We ran DFT-PBEsol on WN (P63/mmc) and found that its density of states within about 0.2 eV of the Fermi level is 0.304 states/eV per atom and its energy relative to the P63mc structure is -2.41 meV/atom. We ran DFT (LDA) on cubic Co₃Fe (#221) and found that its density of states within about 0.2 eV of the Fermi level is 1.645 states/eV per atom, its spin polarisation near the Fermi level is -2.63 % and its largest spin moment on one atom is 2.113 μB. When orthorhombic Si₂TaV (#65) is calculated with DFT (LDA) (remark: doubtful), the density of states within about 0.2 eV of the Fermi level is 0.600 states/eV per atom. When tetragonal Cs₂GaI₆Li (#123) is calculated with DFT-PBE, the density of states within about 0.2 eV of the Fermi level is 0.258 states/eV per atom.